DFT results

α-cristobalite SiO2(101) with 4.9 single silanols per nm², band of the antisymmetric Si-O stretch of O bonded to C and Si (mixed with the O-C stretch of CH3 bonded to O; 2 modes per cell) at the reacting site after the step O-H* + Si(nPr)(OMe)3 → O-Si(OMe)3* + C3H8, 1.6 nm² cell | r²SCAN+rVV10 (remark: such values missed their lab check in r2SCAN+rVV10; the product may have lower forms) | intensity-weighted centroid of the harmonic frequencies: 848 cm^-1 | harmonic band position after H → D exchange: 760 cm^-1